Computed values

Compound & Symmetry & Theory & Remark & Result \\
\hline
WV₂Ru₅ & Fmm2 & PET-OMAD-S (machine-learned potential) & without LO-TO splitting & ω_max(Γ) 288 1/cm \\
In₅GaAs₃Bi₃ & P3m1 & PET-MAD-S 1.6 (machine-learned potential) & - & elastic tensor component C44 19.14 GPa; Poisson's ratio ν_H in the Hill approximation 0.300; polycrystalline longitudinal sound velocity 3.319 km s⁻¹; aggregate shear-wave velocity V_S 1.774 km s⁻¹; Debye characteristic temperature from elastic data 185.4 K \\